{"formula": "IrTa", "sg": "Pmma, orthorhombic", "case": "substitutional vanadium on the iridium site (site 2 of 2), x_V = 8.33%", "xc": "DFT-r2SCAN", "lattice constant a [Å]": 13.83, "length of lattice vector b [Å]": 2.904, "c [Å]": 4.783, "average nearest-neighbor distance at the 12-coordinate dopant site [Å]": 2.860, "lattice volume change on a per-atom basis [%]": 0.326}